Q: What does LAK + Landauer transport give for Si impurity at the bcc W Σ5 (310)[001] symmetric tilt GB (interstitial, 1.26 solute atoms/nm²) (remark: the same calculation in r2SCAN missed its lab check on pure metals' clean boundaries; may not be converged)?
A: The excess specific resistance relative to the clean boundary is 0.050 fΩ m², the resistance-area product is 1.33 fΩ m², the mean electron reflection probability is 50.5 % and the Landauer conductance per unit area is 0.3787 ×10¹⁵ S/m².